Calculated properties

Pd5YCaSi2 (#123), La dopant on an Y site (LaY), 1-in-4 replacement | PET-MAD-S 1.6 (machine-learned potential) | energy of substitution: 0.1 eV
Mo3Co3Al2 (R32), Pb substituting for Al, 1 in 8 | DFT-PBEsol | energy of substitution: 2.3 eV
Ni5YB2 (#71), Hf dopant on an Y site (HfY), 1-in-4 replacement | r²SCAN+SOC | energy of substitution: 0.0 eV
GaNa2I3 (#71), S dopant on an I site (SI) (site 2 of 2), 1-in-27 replacement | DFT (LDA) (remark: doubtful: it includes the strain energy of another functional's geometry) | energy of substitution: 1.4 eV
PtSn3S7Se (#8), Sb dopant on a S site (SbS) (site 4 of 5), 1-in-14 replacement | DFT (LDA) (remark: doubtful: it includes the strain energy of another functional's geometry) | energy of substitution: 1.6 eV
velikite (SnHgCu2S4), Li dopant on a Hg site (LiHg), 1-in-4 replacement | DFT-r2SCAN (remark: doubtful) | energy of substitution: -2.2 eV
GaCoZr2 (#11), Nb dopant on a Zr site (NbZr) (16-fold site), 1-in-16 replacement | DFT-PBEsol | energy of substitution: 0.6 eV
SnHg2SiP4 (#82), Te dopant on a P site (TeP), 1-in-16 replacement | DFT-r2SCAN (remark: doubtful) | energy of substitution: 1.0 eV
Hf4C2SbAs (#187), Zr dopant on a Hf site (ZrHf) (site 1 of 2), 1-in-16 replacement | DFT-r2SCAN | energy of substitution: -0.1 eV
Al3InPAs3 (#25), Mg dopant on an Al site (MgAl) (site 3 of 3), 1-in-12 replacement | DFT-HSE06 (remark: doubtful: it includes the strain energy of another functional's geometry) | energy of substitution: 1.2 eV
Ni5Si2 (#10), Ag dopant on a Ni site (AgNi) (11-fold site), 1-in-20 replacement | DFT-HSE06 | energy of substitution: 1.4 eV
Sc2Hf3N4 (P-3m1), Bi substituting for Hf (3-fold site), 1 in 12 | DFT-PBEsol | energy of substitution: 2.9 eV
BeSb2 (#15), Te dopant on a Sb site (TeSb) (site 2 of 5), 1-in-32 replacement | rev-vdW-DF2 (remark: doubtful: it includes the strain energy of another functional's geometry) | energy of substitution: 0.1 eV
SbTe (#164), Sc dopant on a Sb site (ScSb) (site 1 of 3), 1-in-18 replacement | r²SCAN+rVV10 | energy of substitution: -3.1 eV
SnGaRu2Sc4 (#166), Pb dopant on a Sn site (PbSn), 1-in-4 replacement | DFT-r2SCAN | energy of substitution: 0.7 eV
Pt2HfS3Se3 (#156), Bi dopant on a Se site (BiSe) (site 2 of 3), 1-in-12 replacement | PET-OMat-S+D3(BJ) (machine-learned potential) | energy of substitution: 2.4 eV